Calculated properties

[transition-state theory on HSE06-D3(BJ)//r²SCAN+rVV10] (2×1)-reconstructed Si(001) slab with the remaining surface sites capped by H atoms, reaction Si3H8(g) → Si3H7* + H* (dissociative adsorption) at the two atoms of one dimer (bare Si and bare Si), 2.36 nm² supercell (remark: r2SCAN+rVV10 missed its lab check on barriers): log10 of the rate constant of crossing the barrier in s⁻¹ (from the adsorbed state, 1000 °C) = 11.7